DFT results

Crystal  Space group  Functional  Optical birefringence at 589 nm  Computed absorption onset relative to the band gap [eV]
SnBaTeS  P4/nmm, no. 129  an independent-particle absorption spectrum (r2SCAN+rVV10, shifted to HSE06's gap)  1.304  0.00